Calculations on LaMg2GeN [Cmcm] with r²SCAN yield a quadrupole coupling size (Mg) of 9.76 MHz, a highest NQR line (Mg) of 2.91 MHz, a field gradient Vzz (Ge) of 2.86 ×10²¹ V/m², a field gradient's asymmetry (Ge) of 0.57, a quadrupole coupling size (Ge) of 13.5 MHz and a highest NQR line (Ge) of 2.20 MHz.